DFT results

Task: estimate the r²SCAN result for NbGa2Al [I4/mmm].
Answer: lightness in the CIE L*a*b* color space 77, CIELAB a* 1, CIE 1976 b* coordinate -2 and chroma C* 2

Q: What does r²SCAN give for Sc3Mg3Pt2 [P-62m]?
A: The lightness in the CIE L*a*b* color space is 83, the CIELAB a* is 0.00, the CIE 1976 b* coordinate is 7 and the chroma C* is 7.